| formula | space group | case | functional | remark | result |
|---|---|---|---|---|---|
| PtAl2 | Fm-3m | Br trapped at a vacancy of Pt, Br next to 8 Al | r2SCAN+rVV10 on rescaled r2SCAN geometries | not checked against measurements; the lowest interstitial has a host atom off its site, which may take a high barrier to reach; in the undisturbed crystal it would dissolve less, bind to vacancies much more strongly and perhaps move faster | binding energy Eb between the vacancy and the Br interstitial (zero-point vibrations omitted, positive if binding is favourable) 2.38 eV; Br–vacancy binding energy (relative to interstitial Br, positive for attraction, with r2SCAN ZPE correction) 2.38 eV |
| rhodium aluminide | Pm-3m, No. 221 | Br bound to the Rh vacancy, Br with 8 Al and 6 Rh neighbors | RPBE on rescaled r2SCAN geometries | not checked against measurements; the small cell strains the interstitial, raising its energy | binding energy Eb between the vacancy and the Br interstitial (zero-point vibrations omitted, positive if binding is favourable) 4.82 eV; Br–vacancy binding energy (relative to interstitial Br, positive for attraction, with r2SCAN ZPE correction) 4.85 eV |
| titanium monosilicide | Pnma, No. 62 | Br bound to the Ti vacancy, Br with 4 Si and 4 Ti neighbors, host Si shifted off the regular lattice positions | PBEsol on rescaled r2SCAN geometries | not checked against measurements; the lowest interstitial has a host atom off its site, which may take a high barrier to reach; in the undisturbed crystal it would dissolve less, bind to vacancies more strongly and perhaps move faster; the small cell strains the interstitial, raising its energy | binding energy Eb between the vacancy and the Br interstitial (zero-point vibrations omitted, positive if binding is favourable) 4.74 eV; Br–vacancy binding energy (relative to interstitial Br, positive for attraction, with r2SCAN ZPE correction) 4.74 eV |
| tungsten | Pm-3n, No. 223 | bound vacancy–bromine pair, lowest-energy W site, Br coordinated by 10 W | r2SCAN | not checked against measurements | binding energy Eb between the vacancy and the Br interstitial (zero-point vibrations omitted, positive if binding is favourable) 7.85 eV; Eb of interstitial Br to the vacancy (with ZPE, Eb > 0 for attraction) 7.87 eV |